At the PBEsol level, the (11-20) surface of Sr2PtAgAs2 (P-6m2) (4.3 Å thick film) shows a work function of 3.49 eV.
According to LDA, a sheet of Fe4SeS3 (remark: doubtful) has a work function of 4.53 eV.
At the PBEsol level, the (10-10) surface of MgAl (R-3m) (14.0 Å thick film) shows a work function of 3.78 eV.
At the PBE level, the (0001) surface of RhPd2 (P-3m1) (6.7 Å thick film) shows a work function of 5.07 eV.
According to PBEsol, the (11-20) surface of MnFeNi (P3m1) (4.9 Å thick film) (remark: doubtful) has a work function of 4.56 eV.
At the r2SCAN level, the (100) surface of PtPdGeSi (Pmn21) (5.4 Å film) shows a work function of 4.72 eV.
According to PBEsol, a (10-10) slab of zirconium mononitride (roughly 8 Å in thickness, outermost Zr sites occupied by Ta) has a work function of 3.85 eV.
Experiment gives HfN (Fm-3m) a work function of 3.7 eV. According to PW91, the (001) surface of rock-salt hafnium mononitride (11.3 Å thick film) has a work function of 2.34 eV.
At the PBEsol level, the (0001) surface of WMo2 (P-3m1) (8.2 Å thick film) shows a work function of 4.19 eV.
At the PBE level, the (100) surface of Ni3AuIn2 (I4mm) (7.8 Å thick film) shows a work function of 4.46 eV.
Experiment gives TiN (Fm-3m) a work function of 3.74 eV. At the PBE level, the (001) surface of rock-salt titanium mononitride (10.6 Å thick film) shows a work function of 2.91 eV.
Experimentally, MnTe (P63/mmc) has a work function of 5.14 eV (film, UPS). According to PBE, the (10-10) surface of α-manganese(II) telluride (P63/mmc) (14.6 Å thick film) (remark: not the ground state) has a work function of 4.66 eV.
At the LDA level, the (100) surface of KZnBi (P4/nmm) (9.4 Å thick film) shows a work function of 3.27 eV.
According to rev-vdW-DF2, the (100) surface of W2MoSi6 (C2/m) (11.8 Å thick film) has a work function of 4.99 eV.
According to PBE, a (111) slab of copper (roughly 10 Å in thickness, outermost Cu sites occupied by Ag) has a work function of 4.70 eV.
According to PBE, the (100) surface of PtCuAl4 (I422) (9.1 Å thick film) has a work function of 3.96 eV.
At the r2SCAN level, the (10-11) surface of Mn4Cu (R-3m) (8.5 Å thick film) (remark: doubtful) shows a work function of 4.45 eV.
According to PBE, the (110) surface of TaOs2Al (Fm-3m) (8.7 Å thick film) has a work function of 4.72 eV.
According to r2SCAN, the (001) surface of NiAsSe (P213) (8.8 Å thick film) has a work function of 4.96 eV.
At the PBEsol level, the (11-20) surface of alpha-magnesium bismuthide (P-3m1) (7.0 Å thick film) (remark: doubtful) shows a work function of 4.26 eV.
At the PBE level, the (010) surface of TaNb2N3 (Amm2) (7.4 Å film) shows a work function of 4.18 eV.
According to PBE, the (010) surface of V3Mn (Cmmm) (8.5 Å film) (remark: doubtful) has a work function of 4.79 eV.
At the PBEsol level, the (110) surface of TaTiC2 (P4/mmm) (4.4 Å thick film) shows a work function of 3.61 eV.
According to PBEsol, the (11-20) surface of GePbCSn (P3m1) (6.1 Å thick film) has a work function of 4.04 eV.